First-principles data

PET-MAD-S 1.6 (machine-learned potential) gives KZnAs [#129] a formation energy from the elements of -0.58 eV per atom.